Computed values

According to MS2, TaRuAs (F-43m) has a calculated smallest direct gap of 1.110 eV.
At the HSE06 level, Sr₂AuAs (strontium gold arsenide) (Fm3̄m, #225) shows a calculated smallest direct gap of 1.058 eV.
According to HSE06, AgO₄PZn (I4̄, #82) has a calculated smallest direct gap of 4.337 eV.
At the LDA level, GeMn₂Se₄ (I4̄2m, #121) shows a calculated smallest direct gap of 1.174 eV.
According to r2SCAN, ordered Cs₀.₅Rb₂.₅CO₃F (Pm, #6) has a calculated smallest direct gap of 4.114 eV.
According to r2SCAN, GeO₆SiSn (P312, #149) (under biaxial strain of -4.5% in the (0001) plane) has a calculated smallest direct gap of 4.041 eV.
At the r2SCAN level, HgSc2Se4 (P-42m) shows a calculated smallest direct gap of 1.541 eV.
Experiment gives LuO4V (I41/amd) a band gap of 3.8 eV (single crystal). According to HSE06, zircon-type LuO₄V (I4₁/amd, #141) has a calculated smallest direct gap of 4.589 eV.
According to HISS, delta-Sb₂Te (+1.6% axial strain along [11̄00] at fixed cross-section) (remark: doubtful) has a calculated smallest direct gap of 0.299 eV.
According to mTASK, ordered K₀.₅Li₀.₅SnBr₃ (R3, #146) has a calculated smallest direct gap of 3.730 eV.
At the HSE06 level, Sc₂AlN₃ (scandium aluminum nitride) (I4/mmm, #139) (+2.25% [001] uniaxial strain) shows a calculated smallest direct gap of 1.526 eV, an energy relative to the unstrained cell of 4.946 meV/atom and a uniaxial stress, positive in tension of 6.602 GPa.
At the r2SCAN level, Sc₂SnO₅ (scandium tin oxide) (Cmc2₁, #36) shows a calculated smallest direct gap of 2.736 eV.
At the HSE06 level, Rb₂PdH₆ (rubidium palladium hydride) (Fm3̄m, #225) shows a calculated smallest direct gap of 4.503 eV.
According to PBEsol, K₃NbS₄ (potassium niobium sulfide) (I4̄3m, #217) has a calculated smallest direct gap of 2.142 eV.
According to optB86b-vdW, YSc₂GaN₄ (yttrium scandium gallium nitride) (Cmmm, #65) has a calculated smallest direct gap of 0.504 eV.
According to HSE06, ordered Ga₀.₇₅Al₀.₂₅P₀.₂₅Sb₀.₇₅ (Cm, #8) ((010)-plane biaxial strain: +2%, cell clamped out of plane) has a calculated smallest direct gap of 0.544 eV.
At the rSCAN level, Cl₃Cs₂FH₂ (Fmm2, #42) shows a calculated smallest direct gap of 5.487 eV.
At the MS-PBEl level, wolframite-type InO₄Ta shows a calculated smallest direct gap of 4.188 eV.
According to PBEsol, L-FMg₂N (under biaxial strain of -1% in the (110) plane) has a calculated smallest direct gap of 2.321 eV.
According to HSE06, Bi₂S₂Se (Immm, #71) has a calculated smallest direct gap of 1.458 eV.
According to r2SCAN0, GeSi₄Sn (I4̄m2, #119) (under biaxial strain of -0.75% in the (001) plane) has a calculated smallest direct gap of 1.641 eV.
According to LDA, ZnCd2STe2 (I-4m2) has a calculated smallest direct gap of 0.577 eV.
At the PBEsol level, InO (indium oxide) (I4/mmm, #139) (P = 4 GPa) shows a calculated smallest direct gap of 0.881 eV.
According to PBEsol, CsCl-type KH (Pm-3m) (-1.2% biaxial strain in the (001) plane) has a calculated smallest direct gap of 3.337 eV.